bare anatase TiO2(101), surface Ti atom (bonded to 5 O, and to C of the adsorbate; 0.4 Å below the adsorbate-free surface's top heavy atom; one of 2 alike) beside the adsorbed product of the step AlMe2* → AlMe* + Me* (earlier: AlMe3 monomer dissociates at its bond to Me), coverage 0.86 per nm² by r2SCAN ΔSCF on r2SCAN+rVV10 geometries (remark: its lab check passed, but had no case like this; its calibration, in a metal, may not carry over; the product may have lower forms; less sure for a transition metal in a compound) => Ti 2p3/2 core-level binding energy (CLBE, from the surface's pre-adsorption vacuum level, aligned to one measured peak) 462.81 eV
clean Ti(0001), surface Ti atom (bonded to H and 9 Ti, and to S of the adsorbate; 0.1 Å below the adsorbate-free surface's top heavy atom) beside reacted EtSH (split into C2H5S (on Ti) and H (on Ti)), at a coverage of 0.84/nm² by RPBE ΔSCF on r2SCAN+rVV10 geometries (remark: its lab check passed, but had no case like this; other products may be lower) => Ti 2p3/2 BE (vs. EF, one-point calibration to experiment) 453.59 eV, ΔBE(Ti 2p3/2) vs. the substrate peak -0.14 eV